An N atom (bonded to 3 H, and to Mg of the surface) of intact adsorbed NH3 on clean MgO(100) surface (coverage 0.71 × 10¹⁴ cm⁻²) was studied in r2SCAN on r2SCAN+rVV10 geometries, where its Bader charge of N (ground state) equals -1.25 e, its Bader charge of N (with the core hole, counting its charge) equals -1.32 e and its adsorbate's gain of Bader electrons with the core hole (which overstates the charge transfer) equals 0.12. Within ωB97M-V/C-PCM//B3LYP-D4, the aqueous cleavage of the Si-O bond of Si(OPO(OH)2)(OSiH3)2-OSiH3 (a cluster model of SiO2) by water (associative route in pure H₂O, 3 explicit waters in addition to the reactants) (remark: this method missed its lab check; the change with temperature is unreliable) is found to have a log10 of the Eyring rate per bond in s⁻¹ (80 °C, in pure water) of 3.0 and a log10 of the Eyring rate per bond in s⁻¹ (160 °C, in pure water) of 4.3. Within HSE06+rVV10 on r2SCAN+rVV10 geometries, single Rh atom on Se-deficient freestanding monolayer 1T-HfSe2, with a closest pair of Se atoms removed from the top and bottom surfaces (initial adsorption site, periodic layer of 46 atoms per supercell) (remark: the spin state depends on the k-mesh) is found to have a highest filled level relative to the vacuum (on the atom's side) of -4.96 eV and a lowest empty level relative to the vacuum (on the atom's side) of -4.62 eV. Within DFT (r2SCAN), P in the symmetric tilt Σ3(111)/[1-10] GB of fcc Ir (one segregated atom for every 0.77 nm² of boundary) (remark: not checked against measurements) is found to have a free-surface segregation energy from a substitutional site in bulk Ir (negative if bound) (solute at its most stable site on either fracture surface) of -3.57 eV. the gas-phase dissociative ionization e⁻ + SbS → Sb⁺ + S + 2 e⁻ was studied in ωB97M-V//ωB97X-D3(BJ) (remark: not checked against measurements; an atom's spin-orbit lowering may be too small), where its thermochemical threshold energy at 0 K equals 12.19 eV. gaseous HfCl3(NEt2)⁻ (doublet, anion of: trichloro(diethylamido)hafnium) was studied in ωB97X-D3(BJ), where its Hirshfeld charge on the Hf atom equals 0.37 e, its least positive Hirshfeld charge on one Cl atom equals -0.36 e, its most positive Hirshfeld charge on one Cl atom equals -0.35 e, its Hirshfeld charge on the diethylamido ligand equals -0.30 e, its Hirshfeld spin population on the Hf atom equals 0.79 and its Hirshfeld spin population on each Cl atom equals 0.04. Within HSE06-D3//r2SCAN+rVV10, CO2/a-Al2O3 with 7.2 surface OH groups per nm² (adsorbed without dissociation, 0.90/nm²) (remark: not checked against measurements; one small patch, and a learned potential made the glass; the surface is metastable, as it has a lower form; at best metastable, as a reacted form is lower in r2SCAN+rVV10) is found to have an adsorption energy (negative if bound) of -0.48 eV. Within DFT-PBEsol, wurtzite AlN with In on 16.7% of the cation sites and Gd on 16.7% of the cation sites (stress-free, one quasi-random Al32In8Gd8N48 cell) is found to have a longitudinal sound speed along c at open circuit of 7.39 km/s.